r2SCAN predicts that a two-dimensional (2D) nanosheet of 1T-TiSe2 (3 layers) has a work function φ of 5.50 eV.
HSE03 predicts that a neutral F vacancy (site 3 of 4) in a sheet of BaPbSn2F8 (24-atom cell) (remark: doubtful) has a work function φ of 3.03 eV.